Calculated properties

crystal & space group & case & theory & remark & result \\
\hline
Co2PtSc & P4/mmm & 90° magnetic spiral & r²SCAN & doubtful: it relaxed to a cell whose proportions differ from the given one's by over 8% & calculated band gap 0.00 eV \\
K2Li4SbAs & Pmm2 & +1.5% biaxial strain in the (001) plane & MACE-MPA-0 (machine-learned potential) & - & ΔE vs. the undeformed cell 1.882 meV per atom; mean in-plane normal stress in the tension-positive convention 0.771 GPa \\
C4H10N4O2 & P-1 & under 1 GPa & r²SCAN0 & doubtful: the cells may differ in a second way, such as a distortion that only some of them made, so their differences needn't come from the stated change & calculated smallest direct gap 7.549 eV \\
InGa3Al2As2Sb4 & P1 & +1% uniaxial strain along [010] & GGA-PBEsol & - & atomic volume 27.7 Å^3/atom \\
IrSbTe & P2_13 & -1% (111) biaxial strain & TM & - & effective mass of electrons 0.57 m0 \\
Al2TeO6 & P-31m & +1.5% biaxial strain in the (11-20) plane & r²SCAN & - & effective mass of electrons 0.33 m0 \\
Co3Sn2AgIn2 & R3m & - & r²SCAN & - & heat of formation 0.28 eV per atom \\
Cr3Se4 & P-1 & +3% (001) biaxial strain & GGA-PBEsol & - & net magnetic moment μ 0.00 μ_B/atom \\
PbSnBe2As4 & I-4 & under 3 GPa & HSE & - & lattice parameter a 5.558 Å; unit cell dimension c 11.20 Å; ρ_calc 6.179 g/cc; nearest-neighbor distance averaged over all atoms 2.329 Å; minimum first-shell distance around Be 2.229 Å; first-shell Be bond distance (max.) 2.240 Å \\
Ag3SCl2 & Immm & - & LDA & doubtful: it includes the strain energy of another functional's geometry & heat of formation -0.31 eV per atom \\
MgTe & F-43m & -3% uniaxial strain along [111] & GGA-PBEsol & - & lowest photon energy hν with α ≥ 10 μm⁻¹ 3.437 eV; optical reflectivity at a wavelength of 589 nm 21.69 %; index of refraction at 589 nm 2.744; k (589 nm) 0.002; index of refraction at 193 nm 1.438; k (193 nm) 2.497 \\
vanadium aluminium carbide (V2AlC) & R3m & - & vdW-DF-cx & - & DOS near E_F (about ±0.2 eV) 0.535 states/eV per atom; average v_F 3.220 10⁵ m/s \\